Calculated properties

an isolated slab of 6 cation layers cleaved from bulk rutile TiO₂ (P42/mnm) along the (101) plane (under +2% biaxial strain, clean surfaces) was studied in LDA on r2SCAN+rVV10 geometries (remark: not checked against measurements; these methods wrongly put other TiO2 phases below rutile), where its energy relative to the bulk rutile (P42/mnm) phase without strain equals 402.9 meV per cation and its energy of the equally strained crystal that it was cut from relative to the bulk rutile (P42/mnm) phase without strain equals 51.4 meV per cation.